First-principles data

O interstitial in low-density amorphous InGaZnO4 (5.53 g/cm³), at a site where it rests at charge 0 as a peroxide ion, with O bonded to Zn at 2.00 Å, In at 2.16 Å, and O bonded to Zn at 2.06 Å, Zn at 2.11 Å, In at 2.28 Å by DD-PBE0 (remark: a learned potential made the glass; not checked against measurements, and a related check on crystals missed; a single hole may be bound too weakly; one site in one model) => (0/-) defect level below the bottom of the conduction band 0.93 eV, (0/-) defect level above the top of the valence band 2.74 eV